DFT results

According to r2SCANh, K2CdSnTeSeS2 [P1] has a formation energy of -0.96 eV per atom.
According to r2SCAN, NbMo [Pm-3m, #221] has a formation energy of -0.13 eV per atom.